Calculated properties

TiCo$_2$Se$_3$ (P2$_1$/m, monoclinic), neutral Li$_\text{i}$, 24-atom cell by PBEsol+DMFT => largest long-lived d-shell local moment in the paramagnetic state 1.274 μB, instantaneous d-shell moment (maximum over sites) 1.751 μB